Calculated properties

[LAK on r2SCAN geometries] amorphous form of InGaZnO4, Zn atom (bonded to 4 O; 3.33 Å from the defect) at interstitial H (charge -1; as a hydroxyl; nearest metals Ga at 2.4 Å, Zn at 2.6 Å, In at 2.8 Å, Ga at 3.1 Å and Zn at 3.3 Å) (remark: such values missed their lab check; a learned potential made the glass; metals trap two of the electrons, and in HSE06 such forms are almost never as stable as charge +1; includes a lasting rearrangement of the glass): nuclear quadrupole coupling constant C_Q of ⁶⁷Zn = 28.3 MHz